| Compound | Space group | System | Method | Surface energy [J/m2] |
|---|---|---|---|---|
| hexagonal Sc3Pt3CuGe2 (10-10) | P-62m | slab thickness = 17.0 Å | DFT-PBEsol | 1.87 |